GFN1-xTB (tight binding) run on InAl3As4 (space group P-43m), -0.8% uniaxial strain along [001] finished: energy relative to the unstrained cell = 0.150 meV/atom, uniaxial stress, positive in tension = -0.258 GPa
MACE-MPA-0 (machine-learned potential) run on fct CoPt, uniaxial [110] strain of -1.2% finished: energy relative to the unstrained cell = 1.294 meV/atom, uniaxial stress, positive in tension = -2.536 GPa
r2SCAN run on ordered Al0.5Ga0.5N (space group R3m, rhombohedral), -1.6% isotropic strain within the (0001) plane finished: energy relative to the unstrained cell = 8.861 meV/atom, mean in-plane stress, positive in tension = -8.351 GPa
SevenNet-l3i5 (machine-learned potential) run on Cu2ZnSnS4 (space group I-4), +3% uniaxial strain along [001], other dimensions held finished: energy relative to the unstrained cell = 4.757 meV/atom, uniaxial stress, positive in tension = 2.457 GPa
non-SCC DFTB (tight binding) run on SiO2 (space group P21/c), +1.5% biaxial strain in the (100) plane, other dimensions held finished: energy relative to the unstrained cell = 0.836 meV/atom, mean in-plane stress, positive in tension = 0.835 GPa
AM05 run on ordered Cd0.5Zn0.5In2O4 (space group R3m, rhombohedral), +1.6% isotropic strain within the (0001) plane finished: energy relative to the unstrained cell = 5.617 meV/atom, mean in-plane stress, positive in tension = 3.629 GPa
r2SCAN run on ZrGeO4 (space group Cmmm), +0.75% biaxial strain in the (001) plane finished: energy relative to the unstrained cell = 1.219 meV/atom, mean in-plane stress, positive in tension = 2.832 GPa
WC run on Ga3P2As (space group P3m1), -0.75% biaxial strain in the (0001) plane finished: energy relative to the unstrained cell = 1.398 meV/atom, mean in-plane stress, positive in tension = -1.400 GPa
r2SCAN run on Ba3SrNb2O9 (space group P-3m1, trigonal), biaxially strained by -4.5% in the (10-10) plane, cell otherwise fixed finished: energy relative to the unstrained cell = 54.04 meV/atom, mean in-plane stress, positive in tension = -14.29 GPa
r2SCAN+rVV10 run on ordered Ge0.25Si0.75 (space group P2/m, monoclinic), -0.5% isotropic strain within the (010) plane finished: energy relative to the unstrained cell = 0.704 meV/atom, mean in-plane stress, positive in tension = -1.099 GPa
rev-vdW-DF2 run on HfS2 (space group R-3m), +0.5% uniaxial strain along [0001] finished: energy relative to the unstrained cell = 0.007 meV/atom, uniaxial stress, positive in tension = 0.160 GPa
r2SCAN+D3(BJ) run on pyrite-type SiN2, uniaxial [110] strain of +1% finished: energy relative to the unstrained cell = 1.891 meV/atom, uniaxial stress, positive in tension = 8.305 GPa